Simulation summary

## AlN (aluminum nitride) [P6₃mc, no. 186], Cd on Al's site at the threading mixed (a+c) dislocation, 1/3⟨11-23⟩ dislocation on (11̄00), line parallel to [0001], energetically preferred core among those found, defect–defect distance along the line 10.0 Å
r²SCAN results
shortest interatomic distance to Cd at the core in charge state -1: 2.26 Å
Löwdin charge on Cd at the dislocation core in charge state -1: 1.51 e
distance r from the core center, most stable site, charge state -1: 3.7 Å
Voronoi excess volume, before segregation, of its most favourable core site at charge -1: 15.1 %

## BAs (boron arsenide) [F4̄3m, no. 216], Cd on B's site at the B core of the 90° Shockley partial, Burgers vector 1/6⟨112⟩, line along ⟨110⟩, glide plane (111), core structure: glide set, with the double-period reconstruction, one defect per 13.5 Å of line
r²SCAN results
shortest interatomic distance to Cd at the core in charge state 0: 2.43 Å
Löwdin charge on Cd at the dislocation core in charge state 0: 1.32 e
Hirshfeld-projected atomic moment of cadmium at the dislocation core for defect charge 0: 0.09 μB
distance r from the core center, most stable site, charge state 0: 2.6 Å
Voronoi excess volume, before segregation, of its most favourable core site at charge 0: 7.9 %